Compound & Case & Theory & Remark & Energy of the conduction-band valley at fractional position 0.21 along the Γ→Z line relative to the conduction-band minimum, undoped host [eV] & Doping-induced change in the energy of the electron valley at 0.21 along the Γ→Z line above the conduction band edge [eV] & Energy of the conduction valley at R relative to the band edge in the undoped host [eV] & Doping-induced change in the energy of the R-point electron valley above the conduction band edge [eV] \\
\hline
Zn-doped InAlP2 (P-4m2, 3.12% of In sites substituted, 3.4×10²⁰ cm⁻³) & ordered alloy phase, periodic dopants in the neutral charge state, undoped r2SCAN lattice vectors, spin-orbit effects omitted & TASK on r2SCAN geometries & not checked against measurements & 0.113 & -0.007 & 0.117 & -0.008 \\
Zn-doped InAlP2 (P-4m2, 6.25% of In sites substituted, 6.8×10²⁰ cm⁻³) & ordered alloy phase, periodic dopants in the neutral charge state, undoped r2SCAN lattice vectors, spin-orbit effects omitted & HSE06 on r2SCAN geometries & not checked against measurements & 0.136 & -0.010 & 0.327 & -0.011 \\